First-principles data

Calculations on W₂Si (Fddd) with r2SCAN yield a magnetic moment of 0.00 μB per atom. Calculations on MgGeBi₂ (R3m) with r2SCAN+rVV10 yield a formation energy of -0.02 eV per atom. With r2SCAN, we obtain for V₂N (P-3m1) a magnetic moment of 0.00 μB per atom. Calculations on MnFe8P (P63/mmc) with r2SCAN yield a density of 7.52 g/cm³, an energy above competing phases of 76 meV/atom, a cohesive energy of 4.48 eV/atom and a states at Fermi level of 0.51 per eV per atom. Calculations on Sc₂MoN₄ (P4/nmm) with r2SCAN yield a magnetic moment of 0.00 μB per atom. With r2SCAN, we obtain for AcBiThO₆ (Imm2) a magnetic moment of 0.00 μB per atom. Calculations on the (321) surface plane of Li₃NbTe₄ (P-43m) with r2SCAN (remark: perhaps lowered by a distortion) yield a surface energy of 0.26 J/m². With r2SCAN, we obtain for MoCoPt₂ (Pmma) (remark: the magnetic order is undecided) a magnetic moment of 0.60 μB per atom. With r2SCAN+U+rVV10, we obtain for Co2Sb2O5 (P21/c) a formation energy of -1.26 eV per atom. With r2SCAN, we obtain for Zn₃BN₃ (R3m) a volume of 10.3 Å³ per atom. Calculations on LaBiRuO₅ (P2/m) with r2SCAN+rVV10 yield a density of 7.92 g/cm³, an energy above competing phases of 51 meV/atom and a cohesive energy of 5.51 eV/atom. Calculations on NbRuIn₂Sn₃ (Pmmm) with r2SCAN yield a density of 8.14 g/cm³, an energy above competing phases of 243 meV/atom, a cohesive energy of 3.83 eV/atom and a states at Fermi level of 0.38 per eV per atom.